First-principles data

Q: What does r2SCAN give for Cl segregant at the Σ11 (113)[1-10] STGB in fcc Cu (most favorable segregation site, 1 solute per 0.85 nm²)?
A: The smallest Cl-Cu spacing around the Cl solute is 2.34 angstrom, the Bader charge of solute Cl is -0.61 e and the volume of the Voronoi polyhedron around the Cl solute is 13.2 Å3.

Q: What does r2SCAN give for Cl at the coincidence interface of Cu(111) with Ti-terminated TiN(111) (most stable site, one solute atom per 0.66 nm², matched at 4:3 surface cells, rotated by 30°, TiN strained by -2.4% and -2.4%) (remark: an idealized interface, with no sites tried inside the TiN)?
A: The smallest Cl-Cu spacing around the Cl solute is 2.24 angstrom, the smallest Cl-Ti spacing around the Cl solute is 2.31 angstrom, the smallest Cl-N spacing around the Cl solute is 2.94 angstrom, the atomic magnetic moment of the Cl solute, Hirshfeld partitioning is 0.00 μB and the volume of the Voronoi polyhedron around the Cl solute is 13.6 Å3.